Calculated properties

## Y₃ZrO (space group Pm3̄m, No. 221)
r2SCAN+rVV10 results
magnetization M: 0.00 μ_B/atom

## AcIr₂Zn₄ (space group P4₂/mnm, No. 136)
r2SCAN meta-GGA results
magnetization M: 0.00 μ_B/atom